Crystal	Case	Method	Remark	Result
(001)-oriented SrRuO3/P4mm-PbTiO3/SrRuO3 heterostructure with RuO2-terminated electrodes under short-circuit boundary conditions	17 cation planes thick, ending in PbO, cubic perovskite SrRuO3 strained to fit the film, abrupt single-domain model, with Ba in place of all the outermost cations at its top interface, polarized away from the top interface	PBEsol on r2SCAN+rVV10 geometries	the same calculation in HSE06 missed its lab check; sensitive to spin; a band edge is near the Fermi level in r2SCAN+rVV10, so carriers may spill into the film	conduction-band offset from the electrode Fermi level (P away from the interface) 1.25 eV; Schottky barrier for electrons Φ_Bn (P toward the contact) -0.06 eV; φ_Bp at the interface where P points from the electrode into the film 0.37 eV; Schottky barrier for holes Φ_Bp (P toward the contact) 1.68 eV
shorted capacitor of wurtzite Al0.67Sc0.33N (0001) on Ti-ended TiN(111) and under Ru(0001)	8 cation planes thick, ordered alloy with zigzag chains of the rarer cation, rock-salt TiN and hcp Ru strained to fit the film, abrupt single-domain model, polarized toward the top interface	r2SCAN+rVV10	the same calculation in HSE06 missed its lab check; the bottom electrode is strained by up to 5.6%	conduction-band offset from the electrode Fermi level (P away from the interface) 0.69 eV; Schottky barrier for electrons Φ_Bn (P toward the contact) 1.63 eV; φ_Bp at the interface where P points from the electrode into the film 2.67 eV; Schottky barrier for holes Φ_Bp (P toward the contact) 1.73 eV
(111)-oriented polar orthorhombic Hf0.5Zr0.5O2 (space group Pca2_1) between short-circuited (0001)-oriented ruthenium electrodes	6 cation planes thick, ordered alloy, at -2% biaxial strain, hcp Ru strained to fit the film, abrupt single-domain model, polarization counted from cubic fluorite	HSE06 band edges on the r2SCAN+rVV10 line-up	this method missed its lab check	conduction-band offset from the electrode Fermi level (P away from the interface) 2.21 eV; Schottky barrier for electrons Φ_Bn (P toward the contact) 2.45 eV; φ_Bp at the interface where P points from the electrode into the film 3.57 eV; Schottky barrier for holes Φ_Bp (P toward the contact) 3.34 eV
(001)-oriented polar orthorhombic Hf0.5Zr0.5O2 (space group Pca2_1) between short-circuited (110)-oriented molybdenum electrodes	t_FE = 10 cation layers, cation-ordered, Mo (bcc) strained to the FE, abrupt interfaces, single domain, P referenced to Fm-3m fluorite	r2SCAN+rVV10	the same calculation in HSE06 missed its lab check	conduction-band offset from the electrode Fermi level (P away from the interface) 1.64 eV; Schottky barrier for electrons Φ_Bn (P toward the contact) 1.44 eV; φ_Bp at the interface where P points from the electrode into the film 2.96 eV; Schottky barrier for holes Φ_Bp (P toward the contact) 3.16 eV
a shorted capacitor of wurtzite Al0.67Sc0.33N (0001) between W(110) electrodes	8 cation planes thick, ordered alloy with zigzag chains of the rarer cation, bcc W strained to fit the film, abrupt single-domain model	r2SCAN+rVV10	the same calculation in HSE06 missed its lab check	conduction-band offset from the electrode Fermi level (P away from the interface) 0.98 eV; Schottky barrier for electrons Φ_Bn (P toward the contact) 1.50 eV; φ_Bp at the interface where P points from the electrode into the film 2.36 eV; Schottky barrier for holes Φ_Bp (P toward the contact) 1.85 eV
a shorted capacitor of polar (Pca21) Hf0.5Zr0.5O2 (111) between V-ended VN(111) electrodes	6 cation planes thick, ordered alloy, rock-salt VN strained to fit the film, abrupt single-domain model, polarization counted from cubic fluorite	PBEsol with a finer k-mesh on r2SCAN+rVV10 geometries	the same calculation in HSE06 missed its lab check; the electrode is strained by up to 6.9%; an electrode reconstructed	conduction-band offset from the electrode Fermi level (P away from the interface) 0.91 eV; Schottky barrier for electrons Φ_Bn (P toward the contact) 0.82 eV; φ_Bp at the interface where P points from the electrode into the film 3.13 eV; Schottky barrier for holes Φ_Bp (P toward the contact) 3.23 eV
a shorted capacitor of polar (Pca21) ZrO2 (001) between Zr(0001) electrodes	8 cation planes thick, hcp Zr strained to fit the film, abrupt single-domain model, polarization counted from cubic fluorite	RPBE on r2SCAN+rVV10 geometries	the same calculation in HSE06 missed its lab check; the electrode is strained by up to 6.2%; an electrode reconstructed	conduction-band offset from the electrode Fermi level (P away from the interface) 0.47 eV; Schottky barrier for electrons Φ_Bn (P toward the contact) 0.65 eV; φ_Bp at the interface where P points from the electrode into the film 3.44 eV; Schottky barrier for holes Φ_Bp (P toward the contact) 3.25 eV
tetragonal P4mm KNbO3(001) ferroelectric capacitor with Pd(001) electrodes under short-circuit boundary conditions	17 cation planes thick, ending in KO, fcc Pd strained to fit the film, abrupt single-domain model	r2SCAN+rVV10	the same calculation in HSE06 missed its lab check	conduction-band offset from the electrode Fermi level (P away from the interface) 1.55 eV; Schottky barrier for electrons Φ_Bn (P toward the contact) 0.77 eV; φ_Bp at the interface where P points from the electrode into the film 0.42 eV; Schottky barrier for holes Φ_Bp (P toward the contact) 1.21 eV
short-circuited metal-insulator-metal stack of hexagonal wurtzite AlN(0001) with LaO-terminated LaNiO3(001) on both sides	8-cation-layer film, LaNiO3 (cubic perovskite) strained to the film lattice, abrupt monodomain model	HSE06 band edges on the r2SCAN+rVV10 line-up	this method missed its lab check; an electrode reconstructed; a band edge is near the Fermi level in r2SCAN+rVV10, so carriers may spill into the film	conduction-band offset from the electrode Fermi level (P away from the interface) 4.68 eV; Schottky barrier for electrons Φ_Bn (P toward the contact) 0.27 eV; φ_Bp at the interface where P points from the electrode into the film 0.83 eV; Schottky barrier for holes Φ_Bp (P toward the contact) 5.24 eV
a shorted capacitor of wurtzite AlN (0001) between Ti-ended TiN(111) electrodes	6 cation planes thick, rock-salt TiN strained to fit the film, abrupt single-domain model	r2SCAN+rVV10	the same calculation in HSE06 missed its lab check; the film is so thin that its interfaces distort its middle; sensitive to spin	conduction-band offset from the electrode Fermi level (P away from the interface) 2.13 eV; Schottky barrier for electrons Φ_Bn (P toward the contact) 2.45 eV; φ_Bp at the interface where P points from the electrode into the film 2.81 eV; Schottky barrier for holes Φ_Bp (P toward the contact) 2.49 eV
a shorted capacitor of polar (Pca21) Hf0.5Zr0.5O2 (001) between W(110) electrodes	8 cation planes thick, ordered alloy, at +2% biaxial strain, bcc W strained to fit the film, abrupt single-domain model, polarization counted from cubic fluorite	HSE06 band edges on the r2SCAN+rVV10 line-up	this method missed its lab check	conduction-band offset from the electrode Fermi level (P away from the interface) 1.96 eV; Schottky barrier for electrons Φ_Bn (P toward the contact) 2.30 eV; φ_Bp at the interface where P points from the electrode into the film 3.75 eV; Schottky barrier for holes Φ_Bp (P toward the contact) 3.40 eV
a shorted capacitor of tetragonal (P4mm) KNbO3 (001) between Rh-ended RhAl(001) electrodes	17 cation planes thick, ending in NbO2, CsCl-type RhAl strained to fit the film, abrupt single-domain model	RPBE on r2SCAN+rVV10 geometries	the same calculation in HSE06 missed its lab check; the electrode is strained by up to 5.6%; sensitive to the k-mesh; carriers spilled into the film in r2SCAN+rVV10, so barriers and fields reflect a pinned band edge, not the interface	conduction-band offset from the electrode Fermi level (P away from the interface) -0.12 eV; Schottky barrier for electrons Φ_Bn (P toward the contact) -0.46 eV; φ_Bp at the interface where P points from the electrode into the film 1.76 eV; Schottky barrier for holes Φ_Bp (P toward the contact) 2.10 eV
(001)-oriented SrRuO3/P4mm-BaTiO3/SrRuO3 heterostructure with SrO-terminated electrodes under short-circuit boundary conditions	13 cation layers, TiO2-terminated, cubic perovskite SrRuO3 strained to match the film, abrupt interfaces, single domain	PBEsol on r2SCAN+rVV10 geometries	the same calculation in HSE06 missed its lab check; a band edge may be pinned at the Fermi level	conduction-band offset from the electrode Fermi level (P away from the interface) 0.76 eV; Schottky barrier for electrons Φ_Bn (P toward the contact) 0.26 eV; φ_Bp at the interface where P points from the electrode into the film 1.04 eV; Schottky barrier for holes Φ_Bp (P toward the contact) 1.53 eV
FE KNbO3 (tetragonal, P4mm, (001) orientation) between the Co-terminated faces of two CoAl(001) electrodes shorted together	t_FE = 17 cation layers, KO-terminated, CoAl (CsCl type) strained to the FE lattice, sharp interfaces, single domain	PBEsol on r2SCAN+rVV10 geometries	the same calculation in HSE06 missed its lab check; sensitive to spin; carriers spilled into the film in r2SCAN+rVV10, so barriers and fields reflect a pinned band edge, not the interface	conduction-band offset from the electrode Fermi level (P away from the interface) 0.48 eV; Schottky barrier for electrons Φ_Bn (P toward the contact) -0.17 eV; φ_Bp at the interface where P points from the electrode into the film 1.07 eV; Schottky barrier for holes Φ_Bp (P toward the contact) 1.71 eV
(111)-oriented polar orthorhombic HfO2 (space group Pca2_1) between short-circuited nitrogen-terminated MoN(0001) electrodes	sharp-interface monodomain model, 6 cation planes, MoN (NiAs prototype) strained to the film's in-plane cell, cubic fluorite reference for P	PBEsol with a finer k-mesh on r2SCAN+rVV10 geometries	the same calculation in HSE06 missed its lab check; the electrode is strained by up to 5.9%; an electrode reconstructed	conduction-band offset from the electrode Fermi level (P away from the interface) 2.96 eV; Schottky barrier for electrons Φ_Bn (P toward the contact) 2.77 eV; φ_Bp at the interface where P points from the electrode into the film 1.38 eV; Schottky barrier for holes Φ_Bp (P toward the contact) 1.56 eV
(001)-oriented polar orthorhombic ZrO2 (space group Pca2_1) between short-circuited nitrogen-terminated MoN(0001) electrodes	sharp-interface monodomain model, 8 cation planes, MoN (NiAs prototype) strained to the film's in-plane cell, cubic fluorite reference for P	TASK on r2SCAN+rVV10 geometries	the same calculation in HSE06 missed its lab check; the electrode is strained by up to 7.6%; an electrode reconstructed	conduction-band offset from the electrode Fermi level (P away from the interface) 2.04 eV; Schottky barrier for electrons Φ_Bn (P toward the contact) 3.70 eV; φ_Bp at the interface where P points from the electrode into the film 3.09 eV; Schottky barrier for holes Φ_Bp (P toward the contact) 1.43 eV
short-circuited metal-insulator-metal stack (metal: Pt(111), insulator: wurtzite Al0.67Sc0.33N(0001))	8 cation planes thick, ordered alloy with zigzag chains of the rarer cation, fcc Pt strained to fit the film, abrupt single-domain model, with 1/3 N removed and 1/3 O added for each outermost cation at its top interface, polarized away from the top interface	RPBE on r2SCAN+rVV10 geometries	the same calculation in HSE06 missed its lab check	conduction-band offset from the electrode Fermi level (P away from the interface) 1.80 eV; Schottky barrier for electrons Φ_Bn (P toward the contact) 1.97 eV; φ_Bp at the interface where P points from the electrode into the film 1.20 eV; Schottky barrier for holes Φ_Bp (P toward the contact) 1.04 eV
shorted capacitor of polar (Pca21) Hf0.5Zr0.5O2 (001) on Ti-ended TiN(111) and under W(110)	8 cation planes thick, ordered alloy, rock-salt TiN and bcc W strained to fit the film, abrupt single-domain model, polarization counted from cubic fluorite, polarized toward the top interface	PBEsol on r2SCAN+rVV10 geometries	the same calculation in HSE06 missed its lab check	conduction-band offset from the electrode Fermi level (P away from the interface) 0.93 eV; Schottky barrier for electrons Φ_Bn (P toward the contact) 1.61 eV; φ_Bp at the interface where P points from the electrode into the film 3.13 eV; Schottky barrier for holes Φ_Bp (P toward the contact) 2.45 eV
tetragonal P4mm PbTiO3(001) ferroelectric capacitor with Pt(001) electrodes under short-circuit boundary conditions	17 cation planes thick, ending in PbO, fcc Pt strained to fit the film, abrupt single-domain model	LDA on r2SCAN+rVV10 geometries	the same calculation in HSE06 missed its lab check	conduction-band offset from the electrode Fermi level (P away from the interface) 1.05 eV; Schottky barrier for electrons Φ_Bn (P toward the contact) 0.65 eV; φ_Bp at the interface where P points from the electrode into the film 0.59 eV; Schottky barrier for holes Φ_Bp (P toward the contact) 0.99 eV
a shorted capacitor of polar (Pca21) ZrO2 (001) between N-ended VN(111) electrodes	8 cation planes thick, rock-salt VN strained to fit the film, abrupt single-domain model, polarization counted from cubic fluorite	PBEsol with a finer k-mesh on r2SCAN+rVV10 geometries	the same calculation in HSE06 missed its lab check; the electrode is strained by up to 5.0%; an electrode reconstructed	conduction-band offset from the electrode Fermi level (P away from the interface) 1.77 eV; Schottky barrier for electrons Φ_Bn (P toward the contact) 2.23 eV; φ_Bp at the interface where P points from the electrode into the film 2.12 eV; Schottky barrier for holes Φ_Bp (P toward the contact) 1.65 eV
(001)-oriented polar orthorhombic Hf0.5Zr0.5O2 (space group Pca2_1) between short-circuited titanium-terminated TiN(111) electrodes	film: 8 cation layers of ordered alloy, electrodes: rock-salt TiN strained to film, model: abrupt and single-domain, P reference: cubic fluorite, top interface: 1/2 N added per outermost cation, P direction: away from top	r2SCAN+rVV10	the same calculation in HSE06 missed its lab check; the film became distorted at an interface	conduction-band offset from the electrode Fermi level (P away from the interface) 1.12 eV; Schottky barrier for electrons Φ_Bn (P toward the contact) 0.48 eV; φ_Bp at the interface where P points from the electrode into the film 3.46 eV; Schottky barrier for holes Φ_Bp (P toward the contact) 4.09 eV
a shorted capacitor of wurtzite AlN (0001) between C-ended TiC(111) electrodes	8 cation planes thick, rock-salt TiC strained to fit the film, abrupt single-domain model	PBEsol in Quantum ESPRESSO on r2SCAN+rVV10 geometries	the same calculation in HSE06 missed its lab check	conduction-band offset from the electrode Fermi level (P away from the interface) 1.02 eV; Schottky barrier for electrons Φ_Bn (P toward the contact) 3.45 eV; φ_Bp at the interface where P points from the electrode into the film 3.25 eV; Schottky barrier for holes Φ_Bp (P toward the contact) 0.82 eV
short-circuited metal-insulator-metal stack (metal: Al(111), insulator: wurtzite Al0.67Sc0.33N(0001))	8 cation planes thick, ordered alloy with zigzag chains of the rarer cation, fcc Al strained to fit the film, abrupt single-domain model, with 1/3 F added for each outermost cation at its top interface, polarized away from the top interface	HSE06 band edges on the r2SCAN+rVV10 line-up	this method missed its lab check; an electrode reconstructed	conduction-band offset from the electrode Fermi level (P away from the interface) 2.04 eV; Schottky barrier for electrons Φ_Bn (P toward the contact) 1.36 eV; φ_Bp at the interface where P points from the electrode into the film 2.00 eV; Schottky barrier for holes Φ_Bp (P toward the contact) 2.68 eV
tetragonal P4mm BaTiO3(001) ferroelectric capacitor with Rh(001) electrodes under short-circuit boundary conditions	17 cation planes thick, ending in TiO2, fcc Rh strained to fit the film, abrupt single-domain model	HSE06 band edges on the r2SCAN+rVV10 line-up	this method missed its lab check; carriers spilled into the film in r2SCAN+rVV10, so barriers and fields reflect a pinned band edge, not the interface	conduction-band offset from the electrode Fermi level (P away from the interface) 0.74 eV; Schottky barrier for electrons Φ_Bn (P toward the contact) 0.09 eV; φ_Bp at the interface where P points from the electrode into the film 2.58 eV; Schottky barrier for holes Φ_Bp (P toward the contact) 3.23 eV
FE BaTiO3 (tetragonal, P4mm, (001) orientation) between the Ru-terminated faces of two RuAl(001) electrodes shorted together	16 cation planes thick, ending in TiO2 below and BaO above, CsCl-type RuAl strained to fit the film, abrupt single-domain model, polarized away from the top interface	spin-polarized r2SCAN+rVV10 on geometries relaxed without spin	the same calculation in HSE06 missed its lab check; the electrode is strained by up to 5.9%; carriers spilled into the film in r2SCAN+rVV10, so barriers and fields reflect a pinned band edge, not the interface	conduction-band offset from the electrode Fermi level (P away from the interface) -0.12 eV; Schottky barrier for electrons Φ_Bn (P toward the contact) -0.05 eV; φ_Bp at the interface where P points from the electrode into the film 2.35 eV; Schottky barrier for holes Φ_Bp (P toward the contact) 2.27 eV
a shorted capacitor of tetragonal (P4mm) PbTiO3 (001) between Pd(001) electrodes	16 cation planes thick, ending in TiO2 below and PbO above, fcc Pd strained to fit the film, abrupt single-domain model, polarized toward the top interface	spin-polarized r2SCAN+rVV10 on geometries relaxed without spin	the same calculation in HSE06 missed its lab check	conduction-band offset from the electrode Fermi level (P away from the interface) 1.20 eV; Schottky barrier for electrons Φ_Bn (P toward the contact) 0.65 eV; φ_Bp at the interface where P points from the electrode into the film 0.82 eV; Schottky barrier for holes Φ_Bp (P toward the contact) 1.37 eV
FE PbTiO3 (tetragonal, P4mm, (001) orientation) between the Ni-terminated faces of two NiAl(001) electrodes shorted together	t_FE = 17 cation layers, PbO-terminated, NiAl (CsCl type) strained to the FE lattice, sharp interfaces, single domain	LDA on r2SCAN+rVV10 geometries	the same calculation in HSE06 missed its lab check; a band edge may be pinned at the Fermi level	conduction-band offset from the electrode Fermi level (P away from the interface) 0.89 eV; Schottky barrier for electrons Φ_Bn (P toward the contact) 0.23 eV; φ_Bp at the interface where P points from the electrode into the film 0.73 eV; Schottky barrier for holes Φ_Bp (P toward the contact) 1.38 eV
short-circuited metal-insulator-metal stack (metal: Pt(001), insulator: wurtzite AlN(0001))	film thickness 8 cation planes, face-centered cubic platinum strained in-plane to match the film, atomically sharp interfaces, single-domain state	PBEsol on r2SCAN+rVV10 geometries	the same calculation in HSE06 missed its lab check	conduction-band offset from the electrode Fermi level (P away from the interface) 2.94 eV; Schottky barrier for electrons Φ_Bn (P toward the contact) 3.08 eV; φ_Bp at the interface where P points from the electrode into the film 1.28 eV; Schottky barrier for holes Φ_Bp (P toward the contact) 1.14 eV
a shorted capacitor of tetragonal (P42/nmc) ZrO2 (100) between W(110) electrodes	8 cation planes thick, clamped to the polar phase's lattice, pseudocubic indices, fourfold axis in the plane along the polar phase's long axis, bcc W strained to fit the film, abrupt single-domain model	TASK on r2SCAN+rVV10 geometries	the same calculation in HSE06 missed its lab check	conduction band offset from the electrode Fermi level, mean of both interfaces 1.14 eV; E_F − E_VBM (mean of both interfaces) 4.21 eV
(001)-oriented polar orthorhombic HfO2 (space group Pca2_1) between short-circuited (111)-oriented silver electrodes	monodomain ferroelectric 8 cation layers thick, fcc Ag strained to be commensurate with it, sharp interfaces, zero of polarization at cubic fluorite	LDA on r2SCAN+rVV10 geometries	the same calculation in HSE06 missed its lab check	conduction-band offset from the electrode Fermi level (P away from the interface) 2.29 eV; Schottky barrier for electrons Φ_Bn (P toward the contact) 1.90 eV; φ_Bp at the interface where P points from the electrode into the film 1.99 eV; Schottky barrier for holes Φ_Bp (P toward the contact) 2.39 eV
(001)-oriented polar orthorhombic HfO2 (space group Pca2_1) between short-circuited nitrogen-terminated ZrN(111) electrodes	t_FE = 8 cation layers, B1-ZrN strained to the FE lattice, abrupt monodomain model, P vs. cubic fluorite	HSE06 band edges on the r2SCAN+rVV10 line-up	this method missed its lab check; the electrode is strained by up to 6.9%; an electrode reconstructed	conduction-band offset from the electrode Fermi level (P away from the interface) 3.01 eV; Schottky barrier for electrons Φ_Bn (P toward the contact) 4.22 eV; φ_Bp at the interface where P points from the electrode into the film 3.20 eV; Schottky barrier for holes Φ_Bp (P toward the contact) 1.99 eV
shorted metal-insulator-metal capacitor with RhAl(110) electrodes and a wurtzite GaN(0001) dielectric	ferroelectric: 8 cation layers, single domain, electrodes: CsCl-type RhAl strained to the ferroelectric, interfaces: abrupt	RPBE on r2SCAN+rVV10 geometries	the same calculation in HSE06 missed its lab check; the electrode is strained by up to 7.4%; in GaN, electron barriers came out too high and hole barriers too low	conduction-band offset from the electrode Fermi level (P away from the interface) 0.41 eV; Schottky barrier for electrons Φ_Bn (P toward the contact) 1.10 eV; φ_Bp at the interface where P points from the electrode into the film 1.59 eV; Schottky barrier for holes Φ_Bp (P toward the contact) 0.90 eV